DFT results

According to r²SCAN shifted to the HSE06 gap, O2Si [Cmcm, No. 63] has an energy at which direct absorption first reaches 1 per micrometre of 9.09 eV, a calculated offset of the absorption onset above the band gap of 1.91 eV, an energy at which direct absorption first reaches 10 per micrometre of 9.50 eV, an absorption coefficient at 589 nm from direct transitions of 0.00 per μm and a η_max of an ideal 0.5 μm thick solar cell (direct transitions only) of 0.0 %.

At the DFT (r2SCAN) level, ordered K0.5Li1.5O [P21/c, No. 14] shows an electron effective mass along a of 0.56 m_0, an electron effective mass me* along the b direction of 0.63 m_0 and an electron effective mass along c of 0.65 m_0.